Calculated properties

In diffusion in bulk Ir / r2SCAN (remark: this method missed its lab check) / substitutional In energy relative to the most stable In site there 0.00 eV / substitutional indium–iridium vacancy pair energy relative to the most stable indium state there 1.32 eV
Rh_i in amorphous In2O3, q = +3, average of the lowest-energy sites of the cells / r2SCAN (remark: a learned potential made the glass; charge or spin leaves the guest in some cells) / Bader charge of Rh 1.46 e / spin moment of the whole cell (N↑ − N↓) 1 μB
zircon (ZrSiO4), substitutional La on the Zr site complexed with substitutional Y on the Zr site, charge 0, spin 1, about C1 symmetry, nucleus: Y with 8 O at 2.20 to 2.62 Å, part of the defect, 6.04 Å from the atom with the most spin / DD-PBE0 on HSE06 geometries (remark: the defect's images may have set the spin's place; the isotropic part lacks core polarization) / A_iso(⁸⁹Y) 4.45 MHz / Y-89 axial HFCC b (A∥ = a_iso + 2b) -0.89 MHz
Ru (No. 194), cleavage fracture on a (0001) plane decorated with Al_Ru substitutional defects, 5.26 Al atoms/nm² (1 per 3 primitive surface cells), charge-neutral supercell, cleaved between atomic layers 2.13 Å apart / PBEsol on rescaled r2SCAN geometries (remark: the same calculation in r2SCAN missed its lab check) / change in relaxed cleavage energy per aluminum atom (energy of segregation from the crystal to the cleaved surface, negative means embrittlement) -1.13 eV / relative change in relaxed cleavage energy compared with the pristine crystal -15.8 %
amorphous oxide of In and Ga in the atomic ratio 1:2, O atom (bonded to 1 In and 3 Ga; 2.82 Å from the defect) at interstitial H (charge -1; as a hydroxyl; nearest metals In at 2.5 Å, In at 2.5 Å, In at 2.5 Å, Ga at 2.9 Å and Ga at 3.1 Å) / r2SCAN (remark: not checked against measurements; a learned potential made the glass; metals trap two of the electrons, and in HSE06 such forms are almost never as stable as charge +1; includes a lasting rearrangement of the glass; without the cell's charged background, about 0.2 eV higher per unit of positive charge; with the core hole its sign may differ) / initial-state contribution to the O 1s binding energy shift from the average over O atoms in the defect-free film 0.15 eV / O 1s binding energy shift in the initial-state approximation, relative to the same atom without the defect 0.04 eV
Nb (No. 229), Hf substitutional / PBEsol on r2SCAN geometries (remark: not checked against measurements) / Hf defect formation energy (reference: elemental bulk Hf) 0.23 eV
a Ga dangling bond (backed by three As) near the interface of HfO2 on GaAs(110), 1.0 Å into the GaAs from interface 1, the upper (110) face of GaAs against HfO2, total charge 0, reaction: Ga• + H2O → Ga-OH + H / r2SCAN+rVV10 + transition-state theory with a kT/h prefactor (remark: one path at one site in one model; the released atom ends up bonded, not free; may include a change elsewhere in the stack; not checked against measurements) / log10 kr (s⁻¹, ZPE-corrected, T = 125 °C) -1.0 / log10 kr (s⁻¹, ZPE-corrected, T = 400 °C) 4.9
SiHI adsorbed on the Si-terminated HfSi(210) surface (b < c < a) / optB88-vdW//rev-vdW-DF2 (remark: the same calculation in rev-vdW-DF2 missed its lab check) / ΔE_form with SiH4, HI and H2 gases as the energy reference -1.97 eV
one HCl molecule on free-standing monolayer h-BN with a triangular 16-atom hole (ten B and six N) whose 12 rim atoms are replaced by O, weakly bound in the physisorption well above the upper face, relaxed defect asymmetric between its faces / HSE06-D3(BJ) on r2SCAN+rVV10 geometries / calculated Eg at Γ (112-atom periodic sheet) 6.07 eV
monoclinic HfO2, substitutional C on the O site complexed with substitutional Mg on the Hf site, charge +1, spin 1/2, on the O site with 3 Hf at a mean 2.08 Å, about C1 symmetry, nucleus: O with 3 Hf at 2.08 to 2.23 Å and 1 Mg at 2.10 Å, 3.12 Å from the atom with the most spin / HSE06 / l = 1 component of the spin population in the atom's PAW sphere 0.015 electrons
OCH3-terminated α-cristobalite SiO2(101) at 4.9 OCH3 nm⁻², etch step (*O)3Si(OCH3) + H2O(g) → (*O)2Si(OCH3)(OH) + *OH (H2O breaking the Si-O back bond), cell area 1.63 nm² / rev-vdW-DF2//r2SCAN+rVV10 (remark: r2SCAN+rVV10 missed its lab check on barriers) / activation energy Ea with respect to the adsorbed reactant state 1.59 eV / transition-state energy relative to the separated reactants 1.20 eV / ΔE‡_rev 0.96 eV
Mo(110), with half a layer of O in threefold hollows (2×1), surface Mo atom (bonded to 10 Mo, and to O of the adsorbate; 1.2 Å below the adsorbate-free surface's top heavy atom) beside reacted 2,2,6,6-tetramethyl-3,5-heptanedione (enol) (split into C11H19O2 (on Mo) and H (on O)), coverage 0.55 per nm² / r2SCAN on r2SCAN+rVV10 geometries (remark: other products may be lower) / initial-state Bader charge of Mo (no core hole) 0.21 e / Bader charge of Mo with the core hole (hole charge included) -0.20 e
CC(O)CHC(CF)O on η2-CuAl(001), Al/Cu termination, axes chosen so that b < c < a / r2SCAN+rVV10//rev-vdW-DF2 (remark: the same calculation in rev-vdW-DF2 missed its lab check; the surface itself rearranges; some starts fell apart, so it may be short-lived) / E_form using CH4, H2O, HF and H2 gases as references 7.82 eV
gas-phase reaction Ti(NCO)(OMe)3 → Ti(OMe)3 + NCO / a collision-limit estimate on ωB97M-V//PBE0-D3(BJ) (remark: not checked against measurements) / maximum possible log10 k∞ at 200 °C, k∞ in s⁻¹ -25.7 / maximum possible log10 k∞ at 300 °C, k∞ in s⁻¹ -17.8 / maximum possible log10 k∞ at 400 °C, k∞ in s⁻¹ -12.2
interstitial H near the interface of amorphous Al2O3 on SnO(001), 5.3 Å into the SnO from interface 2, bonded to 1 O at charge +1, bonded to 2 Sn at charge -1 / HSE06+D3(BJ) (remark: one site in one model; one charge is only metastable; this method missed its lab check) / energy of the +1/0 transition level relative to the valence-band edge of SnO 0.83 eV / distance below the SnO CBM of the Fermi level at which charge states +1 and 0 have equal formation energy -0.59 eV / defect level (+1/0) above EV of a-Al2O3 4.07 eV / separation between the amorphous Al2O3 conduction-band edge and the +1/0 trap level, EC − Et 1.37 eV / energy of the +1/-1 transition level relative to the valence-band edge of SnO 0.53 eV / distance below the SnO CBM of the Fermi level at which charge states +1 and -1 have equal formation energy -0.29 eV
4H-SiC, substitutional Cl on the C site complexed with substitutional P on the C site, 4H, q = 0, Cs symmetry / RPBE at r2SCAN's lattice / interatomic distance d_P–Si from the defect P, averaged over 4 adjacent Si atoms 2.125 Å